β-Si3N4(10-10) with 4.5 NH2/nm² and 4.5 NH/nm², band of the twist of NH2 bonded to Hf and Si (mixed with the wag of NH2 bonded to Hf and Si; one mode per cell) at the reacting site after the step N-H* + HfCl4 → N-HfCl3* + HCl, 1.3 nm² cell | DFT-PBEsol (remark: not checked against measurements; the product may have lower forms; rough, from few k-points) | integrated IR absorption intensity per cell, summed over both in-plane polarisations 280 km/mol
α-cristobalite SiO2(101) surface with 4.9 single silanol groups per nm², band of the O-H stretch of hydrogen-bonded OH bonded to In and Si (one mode per cell) at the reacting site after the step In-O-H* + HfCl4 → In-O-HfCl3* + HCl (earlier: InMe3 binds at O-H and loses Me as CH4, then H2O replaces the grafted group's Me with OH, releasing CH4 (twice)), 1.6 nm² cell | DFT-PBEsol (remark: not checked against measurements; another conformer than in r2SCAN+rVV10; the product may have lower forms; rough, from few k-points) | integrated IR absorption intensity per cell, summed over both in-plane polarisations 1100 km/mol
Si(100)-2×1 saturated with one NH2 and one H per dimer (NH2 groups aligned on one side of the row), band of the Hf-N stretch of N bonded to two C and Hf (mixed with the motion of the slab's own bonds; the lower in wavenumber of 2 such; one mode per cell) at the reacting site after the step N-H* + Hf(NEtMe)4 → N-Hf(NEtMe)3* + HNEtMe, 1.2 nm² cell | rev-vdW-DF2 (remark: not checked against measurements; the product may have lower forms; less sure, as it couples to atoms that were held) | infrared intensity I⊥ (per cell, field perpendicular to the surface plane) 0.1 km/mol
amorphous InGaZnO4 with 6.9 OH per nm², band of the skeletal bend at Si bonded to four O (mixed with the skeletal bend at O bonded to C and Si; rock of CH3 bonded to C; the higher in wavenumber of 2 such; one mode per cell) at the reacting site after the step O-H* + Si(OEt)4 → O-Si(OEt)3* + EtOH, 1.2 nm² cell | rev-vdW-DF2 (remark: not checked against measurements; one small patch, and a learned potential made the glass; the product may have lower forms) | infrared intensity I⊥ (per cell, field perpendicular to the surface plane) 0.1 km/mol
hydroxylated α-Al2O3(0001) surface with 15.3 bridging OH groups per nm², band of the rock of CH3 bonded to Si (mixed with the antisymmetric Si-C stretch of CH3 bonded to Si; the 3rd highest in wavenumber of 3 such; 2 modes per cell) at the reacting site before the step O-SiMe3* + AlMe3 → O-AlMe2* + SiMe4 (earlier: SiMe3(NMe2) binds at O-H and loses NMe2 as HNMe2), 1.4 nm² cell | DFT-PBEsol (remark: not checked against measurements) | infrared intensity I⊥ (per cell, field perpendicular to the surface plane) 2.8 km/mol
bare m-HfO2(-111), band of the antisymmetric Hf-O stretch of O bonded to four Hf (one mode per cell) at the reacting site after the step HfCl3* → HfCl2* + Cl* (earlier: HfCl4 dissociates at its bond to Cl), 1.3 nm² cell | DFT-PBEsol (remark: not checked against measurements; the product may have lower forms; less sure, as it couples to atoms that were held; rough, from few k-points) | integrated IR absorption intensity per cell, summed over both in-plane polarisations 290 km/mol
clean Ru(0001), band of the Ru-F stretch of F bonded to Ru and W (2 modes per cell) at the reacting site after the step WF4* → WF3* + F* (earlier: WF6 dissociates at its bond to F, then the fragment gives F to the face), 1.0 nm² cell | r2SCAN+rVV10 (remark: not checked against measurements; the product may have lower forms) | infrared intensity I⊥ (per cell, field perpendicular to the surface plane) 7.9 km/mol
clean Ir(111), band of the bend of CH bonded to two C and Ru (mixed with the C-C stretch of CH bonded to two C and Ru; twist of CH2 bonded to two C; the 2nd highest in wavenumber of 5 such; 4 modes per cell) at the reacting site after the step Ru(EtCp)2 → C14H17Ru* + H* (Ru(EtCp)2 dissociates at a C-H bond of an ethyl's CH3), 1.0 nm² cell | DFT-PBEsol (remark: not checked against measurements; the product may have lower forms) | infrared intensity I⊥ (per cell, field perpendicular to the surface plane) 0.8 km/mol